Si2N2O (space group Cmc21), C on N's site next to P on Si's site, charge +1, C1 symmetry by RPBE at r2SCAN's lattice → P–O bond length at the defect 1.579 angstrom, C–P bond length at the defect 1.736 angstrom